First-principles data

In2Ga3Bi2 (C2/m) / r²SCAN+rVV10 / volume: 25 Å³/atom
triclinic AgCd$_{2}$TeO$_{6}$ (P1, #1) / r2SCAN meta-GGA / volume: 13 Å³/atom